First-principles data

TaPtNi2 in #139
functional: MACE-MPA-0 (machine-learned potential)
remark: without LO-TO splitting
highest Γ-point phonon frequency: 191 cm⁻¹

Zr2MoAu in #225
functional: DFT (PBEsol)
remark: without LO-TO splitting
highest Γ-point phonon frequency: 193 cm⁻¹

VCu3 in #139, same cell size and shape as VNi3
functional: HSE06 hybrid DFT
remark: without LO-TO splitting
highest Γ-point phonon frequency: 348 cm⁻¹

CaSrAgGa in #216
functional: DFT (PBEsol)
remark: without LO-TO splitting
highest Γ-point phonon frequency: 162 cm⁻¹

YSc2In3S6 in #12
functional: r2SCAN meta-GGA
remark: without LO-TO splitting
highest Γ-point phonon frequency: 290 cm⁻¹

In7PAs4Sb2 in #160
functional: DFT (PBEsol)
remark: without LO-TO splitting
highest Γ-point phonon frequency: 296 cm⁻¹

Ti2PdSi2 in #71
functional: r2SCAN meta-GGA
remark: without LO-TO splitting
highest Γ-point phonon frequency: 503 cm⁻¹

NbCo4Al in #216, -0.75% uniaxial deformation along [001]
functional: MACE-MPA-0 (machine-learned potential)
remark: without LO-TO splitting
highest Γ-point phonon frequency: 341 cm⁻¹

ZnCdSn2P2As2 in C2, +3% uniaxial strain along [001], other dimensions held
functional: DFT (PBEsol)
remark: without LO-TO splitting
highest Γ-point phonon frequency: 310 cm⁻¹

Cs2RbInI4 in P2/m
functional: PET-OMat-S+D3(BJ) (machine-learned potential)
remark: without LO-TO splitting
highest Γ-point phonon frequency: 83 cm⁻¹

germanium disulfide in #43, -0.8% uniaxial deformation along [010]
functional: DFT (PBEsol)
remark: without LO-TO splitting
highest Γ-point phonon frequency: 428 cm⁻¹

Ta3Mg in P4/mmm
functional: GAM
remark: without LO-TO splitting
highest Γ-point phonon frequency: 316 cm⁻¹

CdSiS3 in R-3
functional: optPBE-vdW
remark: without LO-TO splitting
highest Γ-point phonon frequency: 426 cm⁻¹

Ba2Mn2FeCoP4 in #21, 6 GPa
functional: DFT (PBEsol)
remark: without LO-TO splitting
highest Γ-point phonon frequency: 458 cm⁻¹

Cu3AsSe4 in #215
functional: DFT (PBEsol)
remark: without LO-TO splitting
highest Γ-point phonon frequency: 218 cm⁻¹

Y3PdZn3Si2 in P-62m
functional: DFT (PBEsol)
remark: without LO-TO splitting
highest Γ-point phonon frequency: 315 cm⁻¹

EuLiSF in #129
functional: SevenNet-l3i5 (machine-learned potential)
remark: without LO-TO splitting
highest Γ-point phonon frequency: 415 cm⁻¹

AlB2-type chromium diboride
functional: HSE06 hybrid DFT
remark: without LO-TO splitting
highest Γ-point phonon frequency: 930 cm⁻¹

HfTi2S6 in R-3
functional: optB88-vdW
remark: without LO-TO splitting
highest Γ-point phonon frequency: 339 cm⁻¹

Ti2RhPtPb2 in #187, same cell size and shape as Ti2RhPtAl2
functional: DFT (PBEsol)
remark: without LO-TO splitting
highest Γ-point phonon frequency: 322 cm⁻¹

SrMg2Bi2 in I4/mmm, +2% biaxial strain in the (001) plane
functional: HSE06 hybrid DFT
remark: without LO-TO splitting
highest Γ-point phonon frequency: 241 cm⁻¹

Pb2MgSSe2 in #44, +1.5% uniaxial deformation along [100]
functional: r2SCAN meta-GGA
remark: without LO-TO splitting
highest Γ-point phonon frequency: 210 cm⁻¹

ilmenite-type sodium niobate
functional: SevenNet-0+D3(BJ) (machine-learned potential)
remark: without LO-TO splitting
highest Γ-point phonon frequency: 772 cm⁻¹

SrYPtGa in #38
functional: DFT (PBEsol)
remark: without LO-TO splitting
highest Γ-point phonon frequency: 178 cm⁻¹